DFT results

Formula & Space group & Method & Calculated energy gap [eV] \\
\hline
Rb$_2$Te$_3$ & Immm & hybrid DFT (HSE06) & 1.25 \\
Br$_2$Cl$_2$PdRb$_2$ & Pmm2 & r2SCAN+rVV10 & 1.62 \\